| formula | space group | method | width of the hyperbolic region [eV] | average interband ε₂ between 800 and 2500 nm |
|---|---|---|---|---|
| tetragonal Sc2PdZn | P4/mmm | r²SCAN | 0.00 | 24 |
| rhombohedral Sc2Rh3Si | R-3m | r²SCAN | 0.00 | 36 |
| monoclinic Ca3Mg7Au4 | C2/m | r²SCAN | 0.00 | 51 |
| orthorhombic Mg5Pd6As | Cmmm | r²SCAN | 0.00 | 35 |
| orthorhombic Yb2PdGe6 | Amm2 | r²SCAN | 0.00 | 49 |
| La3In4Al2 | C2/m | r²SCAN | 0.00 | 33 |
| YSc3Pd2 | Pmc21 | r²SCAN | 0.00 | 30 |
| Ca3Cu4Sn4 | C2/m | r²SCAN | 0.00 | 25 |
| tetragonal LaYMg | I4mm | r²SCAN | 0.00 | 42 |
| orthorhombic Sr2Pd2GaAl | Ibam | r²SCAN | 0.29 | 26 |
| tetragonal VRh6Pd | P4/mmm | r²SCAN | 0.00 | 92 |
| monoclinic Mg2TiTaN4 | P2/m | r²SCAN | 0.34 | 0.46 |
| orthorhombic AuZn2 | Pnma | r²SCAN | 0.00 | 35 |
| orthorhombic Ca2Pt2Ga | Immm | r²SCAN | 0.00 | 27 |
| monoclinic CoN2Se2 | C2/m | r²SCAN+rVV10 | 0.20 | 5.3 |
| tetragonal LaZnGeO | P4/nmm | r²SCAN | 0.71 | 5.6 |
| monoclinic Sc2HfNb3N6 | C2/m | r²SCAN | 0.59 | 32 |
| CaLaMg2In2 | P-3m1 | r²SCAN | 0.00 | 32 |
| tetragonal BaPtIn3 | P4/nmm | r²SCAN | 0.00 | 32 |
| monoclinic BiP | C2/m | r²SCAN+rVV10 | 0.00 | 26 |
| tetragonal La2AuAl7 | P4mm | r²SCAN | 0.00 | 50 |
| hexagonal Zr5AlSb3 | P63/mcm | r²SCAN | 0.00 | 42 |
| tetragonal HfTa4Nb3 | P4/mmm | r²SCAN | 0.00 | 27 |
| RhAu3Zn7 | Cmcm | r²SCAN | 0.00 | 53 |